cubic gallium arsenide (GaAs) [F-43m], under (110)[001] shear, all other stress components relaxed / GGA-PBEsol / shear stress (true) at 1.4% applied shear strain: 0.79 GPa / shear stress (true) at 3.5% applied shear strain: 1.92 GPa / shear stress (true) at 7% applied shear strain: 3.83 GPa / shear stress (true) at 10.5% applied shear strain: 5.69 GPa / shear stress (true) at 14% applied shear strain: 7.42 GPa / shear stress (true) at 17.5% applied shear strain: 8.97 GPa